YPdGa4 (space group Cmcm)
functional: r2SCAN
reflectance (450 nm): 63 %
reflectance (550 nm): 64 %
reflectance (633 nm): 66 %
reflectance (650 nm): 66 %

BaLaPt2 (space group P4/mmm)
functional: r2SCAN
shear modulus: 20.9 GPa
Young's modulus: 56.7 GPa
Poisson ratio: 0.35
density: 10.5 g/cm³
hydrostatic bulk modulus: 65.1 GPa
universal anisotropy index: 1.1

RbFe(HPO3)2 (space group P63mc)
functional: r²SCAN+U
hole mass (in the ab plane): 1.4 m_e

FePaTcO6 (space group P-31c)
functional: r²SCAN+U
site moments (Fe): 4.00 μB
site moments (Pa): -0.05 μB
site moments (Tc): -1.50 μB

TaFeCo (space group Imma)
functional: r2SCAN
field gradient Vzz (Co): -3.59 ×10²¹ V/m²
field gradient's asymmetry (Co): 0.15
quadrupole coupling size (Co): 36.5 MHz
highest NQR line (Co): 7.80 MHz

Fr2Tl3Br5 (space group C2/m)
functional: HSE06
calculated band gap: 3.6 eV

Ag2PdSn (space group F-43m)
functional: r2SCAN
interband ε2 (0.5 eV): 82
interband ε2 (0.75 eV): 21
interband ε2 (1 eV): 8.0
interband ε2 (1.25 eV): 4.3
interband ε2 (1.5 eV): 2.7
interband ε2 (2 eV): 1.3

Gd3FeO6 (space group Cmc21)
functional: r²SCAN+U
elastic constant (C11): 241 GPa
elastic constant (C12): 82.0 GPa
elastic constant (C13): 91.9 GPa
elastic constant (C22): 232 GPa
elastic constant (C23): 90.9 GPa
elastic constant (C33): 289 GPa

C16H16BeN2O3 (space group P-1)
functional: r²SCAN+rVV10
electron density of states mass: 3.7 m_e
effective density of conduction states at 300 K: 1.8e+20 per cm³
distance to the next conduction band: 0.17 eV
hole mass: 11 m_e
hole density of states mass: 10 m_e
effective density of valence states at 300 K: 8.5e+20 per cm³

MgHgSn2As4 (space group I-4)
functional: GW (G0W0@HSE06)
calculated least direct gap: 0.56 eV
quasiparticle weight at valence top: 0.74
quasiparticle weight at conduction bottom: 0.76
calculated band gap with spin-orbit coupling: 0.47 eV
calculated least direct gap with spin-orbit coupling: 0.47 eV

K3Sr2US6 (space group C2/m)
functional: r²SCAN+rVV10
volume: 28 Å³ per atom

Rb3Li2ZnF9 (space group P-3m1)
functional: r2SCAN
quadrupole coupling size (Zn): 0.725 MHz
highest NQR line (Zn): 0.218 MHz

La6CoGe2S14 (space group P3)
functional: r2SCAN
formation energy: -1.8 eV per atom

CaAl4 (space group I4/mmm)
functional: r2SCAN
electrons per atom (filled shells, Al 3p): 2.4
band centre from the Fermi level (filled shells, Al 3p): -3.43 eV

Ba2CaC6O6N6 (space group R-3)
functional: HSE06
calculated least direct gap: 6.06 eV
calculated band gap with spin-orbit coupling: 6.03 eV

Tl2PbHgCl6 (space group R3)
functional: r²SCAN+rVV10
energy above hull: 60 meV/atom
cohesive energy: 2.78 eV/atom
density: 5.69 g/cm³
formation energy with spin-orbit coupling: -1.068 eV/atom

CaPb2TeO6 (space group P21/c)
functional: r2SCAN
mean Bader basin volume (Ca): 11.3 Å³
mean Bader basin volume (Pb): 21.4 Å³
mean Bader basin volume (Te): 8.3 Å³
mean Bader basin volume (O): 13.8 Å³

MgAg7In4 (space group P-1)
functional: r2SCAN
mean Bader basin volume (Mg): 7.1 Å³
mean Bader basin volume (Ag): 21.0 Å³
mean Bader basin volume (In): 21.6 Å³

Na3CrV2Se6 (space group C2/m)
functional: HSE06
calculated least direct gap: 1.12 eV

MgSO4·5H2O (space group P-1)
functional: r²SCAN+rVV10
mean Bader basin volume (Mg): 4.6 Å³
mean Bader basin volume (H): 1.8 Å³
mean Bader basin volume (S): 3.4 Å³
mean Bader basin volume (O): 16.5 Å³

CaLa3In4 (space group P4/mmm)
functional: r2SCAN
elastic constant (C11): 57.3 GPa
elastic constant (C12): 39.4 GPa
elastic constant (C13): 44.0 GPa
elastic constant (C33): 59.8 GPa
elastic constant (C44): 37.5 GPa
elastic constant (C66): 41.8 GPa

Li5SbS4 (space group Immm)
functional: r2SCAN
distance to the next valence band: 1.63 eV

CaPd6Bi4 (space group P-6m2)
functional: r2SCAN
formation energy: -0.3 eV per atom

Ca2AgMnCl8 (space group P2/m)
functional: r²SCAN+U+rVV10
nearest neighbours (Mn–Cl): 2.50 Å
nearest neighbours (Ag–Cl): 2.54 Å
nearest neighbours (Ca–Cl): 2.69 Å